Simulation summary

Calculations on Ti2Au2C (space group R-3m) with MS2 yield a formation energy of -0.6 eV/atom. Calculations on SrLa2SnO6 (space group R-3) with PBEsol+D3 yield a formation energy of -2.9 eV/atom.